Formula; Space group; Method; R(450 nm) [%]; R(550 nm) [%]; R(633 nm) [%]; R(650 nm) [%]
NiIr2Se4; Fd-3m; DFT (r2SCAN); 47; 44; 41; 42
YAuGa; Pnma; DFT (r2SCAN); 41; 48; 52; 54
LaPd3Zn9; C2/m; DFT (r2SCAN); 57; 63; 67; 68
Ca2Al3Si4; Cmc21; DFT (r2SCAN); 63; 64; 64; 64
LuRu3B2; P6/mmm; DFT (r2SCAN); 45; 44; 62; 65
SrZnGaGe2; I-4m2; DFT (r2SCAN); 61; 61; 60; 59
Zr3Ir2AuAl3; P-62m; DFT (r2SCAN); 50; 56; 57; 57
Sr2In7Si; P-4m2; DFT (r2SCAN); 67; 57; 57; 58